Computed values

CuAu-I ordered In₀.₅Ga₀.₅As, complex formed by a Ga monovacancy and interstitial H (V(Ga)–Hᵢ), In and Ga in alternate (001) planes (the real alloy is mostly random), charge -2, Cs symmetry, local vibrational mode: the highest of 3, mainly a stretch of As-H / r²SCAN / 1D anharmonic fundamental frequency along this mode: 2067 cm-1 / anharmonic first-overtone frequency: 4021 cm-1 / anharmonic fundamental wavenumber with deuterium substituted for hydrogen: 1494 cm-1 / hydrogen-to-deuterium ratio of anharmonic vibrational wavenumbers: 1.383 / relative anharmonic correction to the harmonic frequency: -5.0 %
hydroxylated m-HfO₂(1̄11) with 2.3 terminal and 2.3 bridging OH groups per nm², gain peak (mostly the symmetric C-H stretch of CH3 bonded to C; the lower in wavenumber of 2 such) in the infrared difference spectrum (after less before, reacting groups only, field normal to the surface, 20 cm-1 line width) of the step O-H* + GaEt3 → O-GaEt2* + C2H6, 1.3 nm² cell / r2SCAN+rVV10 (remark: not checked against measurements; the product may have lower forms) / ΔI_IR gained per cell (equal-height single line): 27 km/mol
amorphous indium-gallium oxide (1:1 In:Ga), O atom (bonded to 2 In and 1 Ga; 2.57 Å from the defect) at two interstitial H from a split H2 (charge 0; as one H on metal and a hydroxyl; the metals nearest to either H are In at 1.8 Å, Ga at 2.3 Å, In at 2.7 Å, In at 2.7 Å and In at 2.8 Å) / r²SCAN (remark: such values missed their lab check; a learned potential made the glass) / ¹⁷O quadrupolar coupling constant C_Q: 5.42 MHz / EFG asymmetry parameter η: 0.70
bare Cu(100), In atom (in CH3In; bonded to C, and to 4 Cu of the surface) of reacted InMe3 (split into CH3In (on Cu) and 2 × CH3 (on Cu)), coverage 0.99 per nm² / PBEsol ΔSCF on r2SCAN+rVV10 geometries (remark: not checked against measurements; other products may be lower) / work-function-corrected In 3d5/2 core-level shift relative to In bonded to 3 C in gaseous InMe3 (adsorbate-free surface Φ added): -1.67 eV
first-order saddle point on the gas-phase protolysis pathway from SiBr₃OCH₃ + CH₃OH to SiBr₂(OCH₃)₂ + HBr, singlet path / ωB97X-D3(BJ) / imaginary frequency ν‡ (absolute value): 103 cm-1 / sum of Hirshfeld atomic charges Σq over the fragment from reactant 1: -0.26 e
gaseous W(CO)4(NCMe), name: (acetonitrile)tetracarbonyltungsten / ωB97M-V//ωB97X-D3(BJ) / contribution of tungsten 5d atomic orbitals to the molecular orbital that loses an electron on vertical ionization: 51 % / contribution of carbon 2p atomic orbitals to the molecular orbital that loses an electron on vertical ionization: 19 %
diamond-cubic Ge, In–vacancy pair (InGe–VGe), in its lowest form at each charge / HSE (remark: the spin is unsure) / ε(-1/-2) − E_VBM at ΔV/V = -1.5% (hydrostatic): 0.437 eV / ε(-1/-2) − E_VBM at ΔV/V = +1.5% (hydrostatic): 0.416 eV / charge transition level ε(-1/-2) relative to the VBM at -2% biaxial strain in the (001) plane, most favorable defect orientation: 0.289 eV / charge transition level ε(-1/-2) relative to the VBM at +2% biaxial strain in the (001) plane, most favorable defect orientation: 0.205 eV / defect level E(-1/-2) − E_v in the most stable orientation, uniaxially stressed along [110] to -1% strain: 0.342 eV / defect level E(-1/-2) − E_v in the most stable orientation, uniaxially stressed along [110] to +1% strain: 0.343 eV
bare iridium (111) substrate, band of the antisymmetric C-H stretch of CH3 bonded to C (4 modes per cell) at the reacting site after the step ZnEt2 → ZnEt* + Et*, 1.0 nm² cell / rev-vdW-DF2 (remark: not checked against measurements; the product may have lower forms) / infrared band strength per cell for out-of-plane polarisation: 20 km/mol
lateral Mo transport along the coincidence interface of the (111) face of Ir with the Si-terminated (111) face of 3C-SiC, matched at 4:3 surface cells, rotated by 30°, SiC strained by 1.9% and 1.9% / GGA-PBEsol (remark: the same calculation in r2SCAN missed its lab check; an idealized interface) / activation energy Q for diffusion parallel to [1̄01], incl. any defect formation: 4.54 eV / activation energy Q for diffusion parallel to [12̄1], incl. any defect formation: 4.54 eV / activation energy difference relative to bulk diffusion, along the easiest direction: -0.42 eV / ΔQ + E_seg for the direction of lowest activation energy, with ΔQ = Q_gb − Q_bulk: -0.47 eV
Al₃Zr in I4/mmm, unsupported nanowire of diameter 0.56 nm with its axis along [110], made, D023 structure, 8 atoms per repeat, as Al6Zr2 / r²SCAN (remark: not checked against measurements; partly reconstructed from the ideal cut; magnetic here, unlike the bulk, perhaps spuriously) / energy per atom relative to the bulk crystal at 0 K: 1.360 eV per atom / (E − E_bulk)/A at 0 K (A the nominal surface area): 1.76 J/m^2
hexagonal BN, complex formed by Si substituting for B and interstitial H (Si(B)–Hᵢ), at the measured lattice, charge +1, spin 1/2, about Cs symmetry, nucleus: N with 2 B at 1.43 to 1.44 Å and 1 Si at 1.69 Å, 1.69 Å from the atom with the most spin, mean of 2 alike / DD-PBE0 on HSE06 geometries (remark: this charge is never the stable one) / isotropic hyperfine parameter A_iso of ¹⁴N: 14.6 MHz / ¹⁴N anisotropic hyperfine constant b (A∥ = a + 2b): 3.11 MHz / ¹⁴N nuclear quadrupole coupling constant: -1.37 MHz / atomic spin population (Voronoi partitioning): 0.054 electrons
a-In–Ga–Zn–O with cation ratio In:Ga:Zn = 1:1:4, Ga atom (with a share of the trapped electrons; neighbours O at 1.81, 1.84 and 1.87 Å; nearest metal In at 2.65 Å; 2.96 Å from the defect) at interstitial H (charge -1; as a hydroxyl; nearest metals Zn at 2.5 Å, Zn at 2.7 Å, Zn at 2.8 Å, Zn at 2.8 Å and Ga at 3.0 Å) / r2SCAN ΔSCF (remark: not checked against measurements; a learned potential made the glass; metals trap two of the electrons, and in HSE06 such forms are almost never as stable as charge +1; without the cell's charged background, about 0.2 eV higher per unit of positive charge) / gallium 2p core-level binding energy minus its mean value in the film without defects: 0.00 eV